Simulation summary

Calculations on ordered Ge$_{0.125}$Si$_{0.875}$ in R3m ((0001) in-plane biaxial strain of +1%) with LDA yield a mean electron effective mass of 0.27 electron masses.
With GGA-PBE, we obtain for ordered Al$_{0.5}$Ga$_{0.5}$N in P4/mmm a calculated band gap of 1.15 eV.
With PBE+D3(BJ), we obtain for ZrTe2 in P-3m1 (at 3 GPa) a bulk modulus of 53 GPa.
Calculations on Zn$_{3}$Cd$_{2}$MgO$_{6}$ in Cm (external pressure of 10 GPa) with PBEsol+D3(BJ) yield a calculated smallest direct gap of 0.503 eV.